DFT results

K₄InBr₄Cl (#87); r2SCAN meta-GGA; hole eff. mass (directional harmonic avg.): 1.161 mₑ; K₄InBr₅–K₄InCl₅ mixing energy (I4/m endmembers as reference): 4.230 meV per atom
CrSeBr (chromium selenide bromide) (#59); rVV10; mean atomic volume: 24.2 Å3/atom
Ba₂Au₅Ge₃ (#115), neutral Ba vacancy (V_Ba), 30-atom supercell; r2SCAN meta-GGA; mean radial shift ⟨Δr⟩ of the defect's first neighbours (negative if inward): -0.050 Å; largest atomic shift in the host crystal: 0.266 Å
Cs₂TaBr₂I₄ (#12), (110) surface plane, 6.4 Å thick film; SevenNet-l3i5 (machine-learned potential); specific surface energy: 0.01 J m⁻²
BeCu₂I₄ (#121), (101) surface plane, 5.3 Å thick film; SG4; electron affinity: 2.47 eV
Ti₃V₃C₅N (#123), P substitutional on C (P_C) (site 3 of 3), 1/20 substitution; GGA-PBEsol; substitution energy E_sub: 1.87 eV
LaFe₄Al₈ (#12), Ga substitutional on Al (Ga_Al) (10-fold site), 1/16 substitution; HSE06 hybrid DFT; DOS within ~0.4 eV of EF: 0.297 states/eV per atom; electron spin polarization in an energy window around EF: -23.73 %; total magnetization of the cell: 20.8 Bohr magnetons; maximum local spin moment: 2.874 Bohr magnetons
RbLaW2O8 (C2/m), S substituting for O (site 4 of 5), 1 in 16; HSE06 hybrid DFT; lattice constant a: 10.46 Å; length of lattice vector b: 11.26 Å; c: 7.726 Å; ⟨dNN⟩ at the dopant site: 2.186 Å; ΔV_atom/V_atom: 3.755 %
Ta₂Nb₄CN₅ (#12); HSE12s; DOS within ~0.4 eV of EF: 0.237 states/eV per atom
CuBO2 (I-42d); GGA-PBEsol; computed bandgap: 0.78 eV
MgHgSe2 (P1), Au substituting for Hg (site 2 of 2), 12.5% Au; r2SCAN meta-GGA; total magnetization of the cell: 1 Bohr magnetons; maximum local spin moment: 0.287 Bohr magnetons
CoNi (#187), (11-20) surface plane, 4.9 Å thick film; GGA-PBEsol; average nearest-neighbor distance: 2.371 Å; slab thickness between the outermost nuclei: 3.532 Å; minimum atomic pair distance r_min: 2.347 Å